tetragonal YH₂F (P4/mmm, no. 123)
functional: vdW-DF-C09
incompressibility: 48 GPa

monoclinic BaLa₂HfO₆ (P2₁/c, no. 14)
functional: MACE-MPA-0 (machine-learned potential)
incompressibility: 104 GPa

cubic HgAgO (F4̄3m, no. 216)
functional: PBE
incompressibility: 81 GPa

Fe3CoB4 (Pm)
functional: SevenNet-l3i5 (machine-learned potential)
incompressibility: 247 GPa

orthorhombic Mn₂PtNi (Pmmm, no. 47)
functional: PET-OMat-S (machine-learned potential)
incompressibility: 139 GPa

K2PtC2 (P-3m1)
functional: PBE
incompressibility: 39 GPa

rhombohedral Mg₃Cu₄O₇ (R3m, no. 160)
functional: MACE-MPA-0 (machine-learned potential)
incompressibility: 121 GPa

cubic VCoSi (F4̄3m, no. 216)
functional: PBE
incompressibility: 193 GPa